DFT results

r²SCAN+rVV10 gives Cd$_{4}$Te$_{3}$S [P$\bar{4}$m2, tetragonal] a density of 5.62 g/cm³, an energy above competing phases of 24 meV/atom and a cohesive energy of 2.55 eV/atom.

DFT-r2SCAN predicts that Sr$_{3}$(BO$_{3}$)As [P6$_{3}$/mmc, hexagonal] has a formation energy of -2.61 eV/atom.

the study of a defect (r²SCAN+rVV10, against HSE06's band edges) predicts that a rhodium dopant on a platinum site ($\mathrm{Rh_{Pt}}$) in PbPtBr$_{6}$ [C2/c, monoclinic] has a defect's formation energy in mid-gap, under the growth that favours it of 0.74 eV.

DFT-r2SCAN gives W$_{3}$Al$_{2}$GeSi$_{3}$ [C2, monoclinic] a net magnetic moment of 0.00 μB/atom.

DFT-r2SCAN predicts that SmNi3Zn9 [C2/m, No. 12] has a mean energy of a set of vacancies of 1.19 eV.

DFT-PBEsol gives Zr$_{5}$RuSb$_{2}$ [Pbcn, orthorhombic] a net magnetic moment of 0.00 μB/atom.

DFT-HSE06 predicts that Sm3Bi5O12 [P1] (remark: 4f levels left out) has a computed band gap of 3.58 eV.

DFT-r2SCAN gives a (0001) slab of LaCu$_{5}$Sn [P6$_{3}$/mmc, hexagonal] (remark: on (0001), next to Cu and Sn) an energy of H2's fragments side by side in r2SCAN of -0.29 eV.